Nb2NF7 (Ima2) / r2SCAN+D4 / formation energy: -2.97 eV per atom
cubic Na₂PtH₆ (Fm-3m) / r2SCAN+rVV10 / formation energy: -0.43 eV per atom